Calculated properties

Task: estimate the DFT (PBEsol) result for rhombohedral Zn7Hf6 in R-3m (remark: without LO-TO splitting).
Answer: highest zone-center phonon frequency 257 cm-1

Task: estimate the DFT (PBEsol) result for orthorhombic CuPd3Fe in Cmcm (remark: without LO-TO splitting).
Answer: highest zone-center phonon frequency 246 cm-1

Task: estimate the MACE-MPA-0 (machine-learned potential) result for tetragonal CdLiPSe4 in I-4 (remark: without LO-TO splitting).
Answer: highest zone-center phonon frequency 363 cm-1

Q: What does MACE-MPA-0 (machine-learned potential) give for tetragonal Al2Pt3Nb in P4/mmm (remark: without LO-TO splitting)?
A: The highest zone-center phonon frequency is 306 cm-1.

Q: What does PET-OMat-S (machine-learned potential) give for orthorhombic SnCu2MgSe4 in Pmn21 (remark: without LO-TO splitting)?
A: The highest zone-center phonon frequency is 278 cm-1.

Q: What does PET-OMat-S+D3(BJ) (machine-learned potential) give for WMo2Se3Te3 in Cm (remark: without LO-TO splitting)?
A: The highest zone-center phonon frequency is 315 cm-1.

Q: What does PET-OMAD-S (machine-learned potential) give for orthorhombic Ir5Ti in Cmmm (remark: without LO-TO splitting)?
A: The highest zone-center phonon frequency is 267 cm-1.

Task: estimate the DFT (PBEsol) result for IrCu in C2/m (remark: without LO-TO splitting).
Answer: highest zone-center phonon frequency 252 cm-1

Task: estimate the PET-MAD-S 1.6 (machine-learned potential) result for monoclinic Sn5SSe4 in C2/m (remark: without LO-TO splitting).
Answer: highest zone-center phonon frequency 167 cm-1

Q: What does DFT (PBEsol) give for monoclinic TiScLa2O6 in P21/c (remark: without LO-TO splitting)?
A: The highest zone-center phonon frequency is 631 cm-1.

Task: estimate the DFT (PBEsol) result for MgLaPt4Al2 in R-3m (remark: without LO-TO splitting).
Answer: highest zone-center phonon frequency 368 cm-1

Q: What does PET-MAD-S 1.6 (machine-learned potential) give for orthorhombic MoSnIn2O8 in Cmmm (remark: without LO-TO splitting)?
A: The highest zone-center phonon frequency is 806 cm-1.